Task: estimate the ωB97M-V/SMD//B3LYP-D4 with no outer waters result for the aqueous conversion of [La(C6H4O2)2(H2O)5]⁻ (distorted capped square antiprismatic, singlet, ligand bound by 4 phenolic O) to [La(C6H4O2)2(H2O)3]⁻ (capped octahedral, singlet, ligand bound by 4 phenolic O) (balanced by liquid water; ligand, in any protonation state: catecholate) (remark: not checked against measurements).
Answer: standard Gibbs energy change at 25 °C -4.5 kJ/mol

Q: What does ωB97M-V/SMD//B3LYP-D4 with 12 explicit outer waters and a learned potential's vibrations give for the aqueous conversion of [Ca(C4H5O6)(H2O)7]⁺ (square antiprismatic, singlet, ligand bound by 1 carboxyl O, protonated at alcohol O ×2 and carboxyl O) to [Ca(C4H5O6)(H2O)4]⁺ (capped trigonal prismatic, singlet, ligand bound by 1 alcohol OH and 2 carboxyl O, protonated at alcohol O, carboxyl O and coordinated alcohol O) (balanced by liquid water; ligand, in any protonation state: L-tartrate) (remark: not checked against measurements; unsure by about 10 kJ/mol)?
A: The standard Gibbs energy change at 25 °C is 8.0 kJ/mol.

Task: estimate the PBE0-D3(BJ)/SMD//B3LYP-D4 with no outer waters result for the aqueous conversion of [Mg(C6H6O7)(H2O)3] (octahedral, singlet, ligand bound by 1 alcohol OH and 2 carboxyl O, protonated at carboxyl O and coordinated alcohol O) to [Mg(C6H6O7)(H2O)5] (octahedral, singlet, ligand bound by 1 carboxyl O, protonated at alcohol O and carboxyl O) (balanced by liquid water; ligand, in any protonation state: citrate) (remark: not checked against measurements).
Answer: standard Gibbs energy change at 25 °C 32.0 kJ/mol

Task: estimate the LC-ωPBE-D3(BJ)/SMD//B3LYP-D4 with no outer waters result for the aqueous conversion of [Cu(C10H13N2O8)(H2O)]²⁻ (distorted tetrahedral, singlet, ligand bound by 1 amine N and 2 carboxyl O, protonated at amine N) to [Cu(C10H13N2O8)]²⁻ (tetrahedral, singlet, ligand bound by 1 amine N and 3 carboxyl O, protonated at amine N) (balanced by liquid water; ligand, in any protonation state: ethylenediaminetetraacetate) (remark: not checked against measurements).
Answer: standard Gibbs energy change at 25 °C -6.5 kJ/mol

Task: estimate the ωB97M-V/SMD//B3LYP-D4 with 12 explicit outer waters and a learned potential's vibrations result for the aqueous conversion of [Ce(C7H5O2)(H2O)7]²⁺ (tricapped trigonal prismatic, doublet, ligand bound by 2 carboxyl O) to [Ce(C7H5O2)(H2O)8]²⁺ (tricapped trigonal prismatic, doublet, ligand bound by 1 carboxyl O) (balanced by liquid water; ligand, in any protonation state: benzoate) (remark: not checked against measurements; unsure by about 10 kJ/mol).
Answer: standard Gibbs energy change at 25 °C 21.0 kJ/mol

Task: estimate the PBE0-D3(BJ)/SMD//B3LYP-D4 with no outer waters result for the aqueous conversion of [TiO(C2H4O2)2(H2O)3]²⁺ (distorted octahedral, singlet, ligand bound by 2 carboxyl O, protonated at carboxyl O ×2) to [Ti(C2H3O2)(C2H4O2)(OH)(H2O)3]²⁺ (octahedral, singlet, ligand bound by 2 carboxyl O, protonated at carboxyl O) (balanced by liquid water; ligand, in any protonation state: acetate) (remark: not checked against measurements).
Answer: standard Gibbs energy change at 25 °C 8.9 kJ/mol

Task: estimate the ωB97M-V/SMD//B3LYP-D4 with 12 explicit outer waters and a learned potential's vibrations result for the aqueous conversion of [La(C6H4O2)(OH)(H2O)4] (pentagonal bipyramidal, singlet, ligand bound by 2 phenolic O) to [La(C6H4O2)(OH)(H2O)4] (capped trigonal prismatic, singlet, ligand bound by 2 phenolic O) (ligand, in any protonation state: catecholate) (remark: not checked against measurements; unsure by about 10 kJ/mol).
Answer: standard Gibbs energy change at 25 °C 12.0 kJ/mol

Task: estimate the PBE0-D3(BJ)/SMD//B3LYP-D4 with no outer waters result for the aqueous conversion of [VO2(C2H4O2)2(H2O)2]⁺ (distorted octahedral, singlet, ligand bound by 2 carboxyl O, protonated at carboxyl O ×2) to [VO2(C2H4O2)2(H2O)]⁺ (trigonal bipyramidal, singlet, ligand bound by 2 carboxyl O, protonated at carboxyl O ×2) (balanced by liquid water; ligand, in any protonation state: acetate) (remark: not checked against measurements).
Answer: standard Gibbs energy change at 25 °C 2.9 kJ/mol